Task: estimate the ωB97X-D3(BJ) result for gaseous SnF4(C2H4)⁻ (doublet, in loosely held pieces, anion of: (ethylene)tetrafluorotin).
Answer: net atomic charge of tin in the Hirshfeld scheme 0.52 e, algebraically smallest Hirshfeld charge of an individual fluorine atom -0.38 e, highest q_Hirshfeld among the F atoms -0.35 e, Hirshfeld spin density on Sn 0.57, lowest Hirshfeld spin population on a single F atom 0.02 and highest Hirshfeld atomic spin density on any F atom 0.14